Calculated properties

Ti2TaRu3 (Cmmm), (010) surface, 13.0 Å film by vdW-DF3-opt1 → density of states within about 0.2 eV of the Fermi level 0.635 states/eV per atom
Ag3CuAl2, (110) surface slab, about 9 Å thick (on the ordered crystal's own axes), with Ir for the outermost Ag by BEEF-vdW (remark: doubtful) → density of states within about 0.2 eV of the Fermi level 0.500 states/eV per atom
Ga2PSb (C2/m, #12), (0 1 0) surface, 5.5 Å film by PBEsol (remark: doubtful) → density of states within about 0.2 eV of the Fermi level 0.521 states/eV per atom
Sc2ZnN (Cmcm, #63) by HISS → density of states within about 0.2 eV of the Fermi level 0.333 states/eV per atom
Ti2CrCo (Fm-3m, #225), (1 1 0) surface, 4.2 Å film by vdW-DF-C09 → density of states within about 0.2 eV of the Fermi level 1.399 states/eV per atom, spin polarisation near the Fermi level -35.51 %, largest spin moment on one atom 2.434 μB
ScPd4As2 (P4_2/mnm, #136), (0 0 1) surface, 4.0 Å film by r²SCAN → density of states within about 0.2 eV of the Fermi level 0.832 states/eV per atom
BaTaSe3 (P63/mmc), (10-10) surface, 6.1 Å film by r²SCAN → density of states within about 0.2 eV of the Fermi level 0.357 states/eV per atom
PtPdNi2, (11-20) surface slab, about 8 Å thick, with Zn for the outermost Pd by PBEsol → density of states within about 0.2 eV of the Fermi level 1.409 states/eV per atom, spin polarisation near the Fermi level -64.61 %, largest spin moment on one atom 0.817 μB
Sc2MoMn (P4mm, #99), (1 1 0) surface, 8.5 Å film by r2SCAN+rVV10 → density of states within about 0.2 eV of the Fermi level 0.843 states/eV per atom
Mg2Sc6N (Fm-3m, #225), (1 1 1) surface, 15.7 Å film by HSE06 → density of states within about 0.2 eV of the Fermi level 0.601 states/eV per atom
TaWSi (Ima2), (010) surface, 12.0 Å film by r²SCAN → density of states within about 0.2 eV of the Fermi level 0.638 states/eV per atom
Ir3Co (P-6m2, #187), (11-20) surface, 8.1 Å film by PBEsol → density of states within about 0.2 eV of the Fermi level 1.405 states/eV per atom, spin polarisation near the Fermi level -17.07 %, largest spin moment on one atom 1.830 μB